Calculations on trigonal Hf2SnS2Se4 (P3m1) with PET-OMat-S+D3(BJ) (machine-learned potential) (remark: without LO-TO splitting) yield a highest-frequency Γ mode without LO–TO splitting of 326 cm-1.
With PET-OMAD-S (machine-learned potential), we obtain for rhombohedral ZnSiN2 (R-3m) (remark: without LO-TO splitting) a highest-frequency Γ mode without LO–TO splitting of 1187 cm-1.
Calculations on Fe8Sn (I4/mmm) with PET-OMat-S (machine-learned potential) (remark: without LO-TO splitting) yield a highest-frequency Γ mode without LO–TO splitting of 272 cm-1.
With MACE-MPA-0 (machine-learned potential), we obtain for trigonal TlLiIrCl6 (P312) (remark: doubtful: it relaxed to a cell whose proportions differ from the given one's by over 8%; without LO-TO splitting) a highest-frequency Γ mode without LO–TO splitting of 317 cm-1.
Calculations on tetragonal NiCo6Ag (P4/mmm) with LDA (remark: without LO-TO splitting) yield a highest-frequency Γ mode without LO–TO splitting of 287 cm-1.
With PET-MAD-S 1.6 (machine-learned potential), we obtain for rhombohedral CdGa4P4Se (R3m) (remark: without LO-TO splitting) a highest-frequency Γ mode without LO–TO splitting of 372 cm-1.
With PET-MAD-S 1.6 (machine-learned potential), we obtain for Hg4Te2SSe (Cm) (remark: without LO-TO splitting) a highest-frequency Γ mode without LO–TO splitting of 219 cm-1.
Calculations on trigonal Mg3Zn3Se5Te (P3m1) with PET-OMat-S (machine-learned potential) (remark: without LO-TO splitting) yield a highest-frequency Γ mode without LO–TO splitting of 311 cm-1.
Calculations on YLu2Au3 (P4/mmm) with PET-OMAD-S (machine-learned potential) (remark: without LO-TO splitting) yield a highest-frequency Γ mode without LO–TO splitting of 148 cm-1.
Calculations on Pt2Pd5 (C2/m) with SevenNet-l3i5 (machine-learned potential) (remark: without LO-TO splitting) yield a highest-frequency Γ mode without LO–TO splitting of 179 cm-1.
With BEEF-vdW, we obtain for cubic MgCd3Po4 (P-43m) (remark: without LO-TO splitting) a highest-frequency Γ mode without LO–TO splitting of 214 cm-1.
Calculations on monoclinic Zr2Ti2B3 (C2/m) with PET-OMat-S (machine-learned potential) (remark: without LO-TO splitting) yield a highest-frequency Γ mode without LO–TO splitting of 562 cm-1.
Calculations on SrAuP (I-4m2) with PET-OMat-S (machine-learned potential) (remark: without LO-TO splitting) yield a highest-frequency Γ mode without LO–TO splitting of 313 cm-1.
With MACE-MPA-0 (machine-learned potential), we obtain for orthorhombic CoPd4NiSn2 (Amm2) (remark: without LO-TO splitting) a highest-frequency Γ mode without LO–TO splitting of 203 cm-1.
Calculations on orthorhombic ScRh4Ga3 (Pmmm) with PET-OMat-S (machine-learned potential) (remark: without LO-TO splitting) yield a highest-frequency Γ mode without LO–TO splitting of 267 cm-1.
Calculations on orthorhombic Ni4CuAl3 (Pmmm) with SevenNet-0 (machine-learned potential) (remark: without LO-TO splitting) yield a highest-frequency Γ mode without LO–TO splitting of 326 cm-1.